1. clean Mo(110) surface versus an a-SiO2 surface with 4.1 OH groups per nm², initial uptake of MoO2Cl2 after the inhibitor (dimethylamino)trimethylsilane (100 Pa; a full layer wherever it stays), precursor gas at 10 Pa: transition-state theory on r2SCAN+rVV10 (no better than guessing on published processes) (remark: this method missed its lab check on sticking probabilities; first steps on ideal surfaces, not a film's selectivity; one patch of a glass that a learned potential made; the slab has a lower form; this approach missed its lab check on selectivity; uptake on Mo(110) may be too high) log10 of the Mo(110)/SiO2 uptake rate ratio at 250 °C 12.0